Simulation summary

At the r²SCAN+rVV10 level, the (0001) face of hexagonal ThAu2 (P6/mmm) shows a WF of 4.0 eV.
At the r²SCAN+rVV10 level, the (001) surface of Ba5Si3 (I4/mcm) shows a WF of 3.1 eV.
According to r²SCAN, the (100) face of cubic LaRhSi (P213) has a WF of 3.2 eV.
According to r²SCAN, the (001) face of tetragonal CaCuSb (P4/nmm) has a WF of 2.4 eV.
According to r²SCAN, the (001) surface of LaDyRu2Si2 (P4/nmm) has a WF of 2.3 eV.
At the r²SCAN level, the (110) face of cubic KRhIn3 (Pm-3m) shows a WF of 3.5 eV.
At the r²SCAN level, the (001) face of tetragonal NaHf4Ru3Au2 (P4/mmm) shows a WF of 1.6 eV.
According to r²SCAN, the (100) face of tetragonal BaCaPd (P4/nmm) has a WF of 2.5 eV.
According to r²SCAN, the (011) face of orthorhombic Ir2Si (Pnma) has a WF of 5.0 eV.
At the r²SCAN+rVV10 level, the (213) face of tetragonal PbSe2 (I4/mcm) shows a WF of 5.0 eV.
At the GGA-PBE level, the (0001) surface of SrCu (P63/mmc) shows a WF of 2.7 eV.
According to r²SCAN, the (001) surface of Y2Ru2Al (Immm) has a WF of 2.3 eV.